First-principles data

Within optB88-vdW//rev-vdW-DF2, Ir(CH2CHCH2)(CO)_ads on iridium (211) (remark: the same calculation in rev-vdW-DF2 missed its lab check) is found to have a formation energy w.r.t. Ir(s) + CH4(g) + H2O(g) + H2(g) of 1.97 eV.
F on O's site in amorphous InGaZnO4 of low density (5.53 g/cm³) (mean over sites, Fermi level at the conduction band minimum, against ½F2 and ½O2) was studied in HISS (remark: a learned potential made the glass; not checked against measurements), where its formation energy of the defect in the +1 charge state equals -0.56 eV.
Within r²SCAN+rVV10//rev-vdW-DF2, atomic Si adsorbed on Al/Co-terminated CoAl(110) (remark: the same calculation in rev-vdW-DF2 missed its lab check; the slab's lower magnetic state isn't used) is found to have an E_f (vs. SiH4(g), H2(g)) of -0.76 eV.
Within hybrid DFT (HSE06), substitutional N on the O site in amorphous In-Zn-O (In:Zn = 1:5) (O site originally coordinated by two Zn (1.98, 2.01 Å) and two In (2.16, 2.23 Å), Fermi level at the CBM, relative to ½N2 and ½O2) (remark: a learned potential made the glass; not checked against measurements, and a related check on crystals missed; a single hole may be bound too weakly; one site in one model) is found to have a formation energy of the defect in the 0 charge state of 4.75 eV.
Si(CH3)(OC(CH3)(CHC(CH3)(O))) adsorbed on Mo(110) was studied in rev-vdW-DF2 (remark: this method missed its lab check), where its formation energy with CH4(g), SiH4(g), H2O(g) and H2(g) as reference species equals 1.63 eV.
Within hybrid DFT (HSE06), fluorine interstitial defect in amorphous In-Ga-Zn oxide of metal composition In:Ga:Zn = 2:2:1 (site of a twofold-coordinated fluoride anion at charge -1, F–In distances of 2.13 and 2.14 Å, Fermi energy at the conduction band edge, with respect to ½F2) (remark: a learned potential made the glass; not checked against measurements; one site in one model) is found to have a formation energy of the defect in the -1 charge state of -3.19 eV.
CH2C(O)CHC(CH)O adsorbed on the Ru(0001) surface precovered with 3.9 × 10^14 O atoms/cm² (cell cross-section 1.02 nm^2) was studied in rev-vdW-DF2 (remark: this method missed its lab check on clean surfaces), where its ΔEf (vs. CH4(g), H2O(g), H2(g)) equals 5.47 eV and its ΔΔE_ads vs. clean surface (positive = weaker binding) equals 0.78 eV.
Within hybrid DFT (HSE06), an O vacancy in amorphous In-Ga oxide (In:Ga = 3:1) (mean over 6 sites with 3 In around the O site, Fermi level at the conduction band minimum, against ½O2) (remark: a learned potential made the glass; not checked against measurements) is found to have a formation energy of the defect in the +2 charge state of 2.79 eV.
cyclo[C(CH2CH3)CH2CH2CHCH]* on Co(0001) was studied in optB88-vdW//rev-vdW-DF2 (remark: the same calculation in rev-vdW-DF2 missed its lab check), where its E_f (vs. CH4(g), H2(g)) equals 5.21 eV.
F on O's site in amorphous In-Ga-Zn oxide (In:Ga:Zn = 2:1:3) (at an O site originally bonded to Ga at 1.89 Å, In at 2.09 Å, In at 2.19 Å, Fermi level at the conduction band minimum, against ½F2 and ½O2) was studied in DD-PBE0 (remark: a learned potential made the glass; not checked against measurements; one site in one model; may include the glass's own relaxation; includes a lasting rearrangement of the glass), where its formation energy of the defect in the +1 charge state equals -1.54 eV.
Within optB88-vdW//rev-vdW-DF2, CH3C(CH)NH2(ads) on CoSi2(111) with Si termination (remark: the same calculation in rev-vdW-DF2 missed its lab check) is found to have a ΔEf (vs. CH4(g), NH3(g), H2(g)) of 2.35 eV.
Within HSE06 (relaxed in HSE06), molecular N2 trapped interstitially in an amorphous In/Ga/Zn oxide, In:Ga:Zn = 1:4:1 (at a void-edge site hosting molecular N2 at q = 0, neither N coordinated to a metal, EF = EC, N2 gas reference) (remark: a learned potential made the glass; not checked against measurements; without dispersion; one site in one model) is found to have a formation energy of the defect in the 0 charge state of 0.72 eV.